[r2SCAN-L] Hf3ZrCN3 in Pmm2: computed band gap = 0.00 eV
[GW (G0W0@HSE06)] K₃Ta₂SbO₉ in P3̄m1: computed band gap = 5.08 eV